Li2RuN in P6/mmm
functional: DFT (PBE)
atomic volume: 11 Å^3/atom

Ba3SiO in R-3
functional: HSE06 hybrid DFT
atomic volume: 34 Å^3/atom

Ba2Sr2Ti3GeO12 in R-3m
functional: r2SCAN meta-GGA
atomic volume: 13 Å^3/atom

Mg2Pt in I4/mcm
functional: r²SCAN+rVV10
atomic volume: 19 Å^3/atom

Sr4Re7O28Br in P-4, non-spin-polarized
functional: r2SCAN meta-GGA
atomic volume: 22 Å^3/atom

K3TaSe2S2 in Fmm2
functional: r²SCAN+rVV10
atomic volume: 30 Å^3/atom

TcP3 in Pnma
functional: r2SCAN meta-GGA
atomic volume: 17 Å^3/atom

Li11Cd7Sn2As8 in P-4m2
functional: r²SCAN+rVV10
atomic volume: 20 Å^3/atom